| crystal | case | theory | remark | transition level above valence band of 4H-SiC (-1/-2) [eV] |
|---|---|---|---|---|
| a C vacancy near the interface of SiO2 on 4H-SiC(1-100) | 5.6 Å into the 4H-SiC from interface 1, at a site bonded to 4 Si | r²SCAN | one site in one model; the same calculation in HSE06 missed its lab check | 2.37 |